amorphous SiO₂ with 4.1 OH per 100 Å² of surface, reaction O-H* + MoO2Cl2 → O-MoO2Cl* + HCl at a full inhibitor layer of acetylacetone (enol) (bound by Hacac → C5H7O2* + H*; 0.7 per nm²), 1.45 nm² surface unit cell, gas-phase pressure of 10 Pa by transition-state theory on HSE06-D3(BJ)//r2SCAN+rVV10 (remark: not checked against measurements; one patch of a glass that a learned potential made; the slab has a lower form; with estimated vibrations) => log₁₀ of the net reaction rate per surface site (s⁻¹) at 250 °C, side reactions ignored 1.7, log₁₀ of the net reaction rate per surface site (s⁻¹) at 400 °C, side reactions ignored 1.3, log₁₀ of the net reaction rate per surface site (s⁻¹) at 550 °C, side reactions ignored 1.1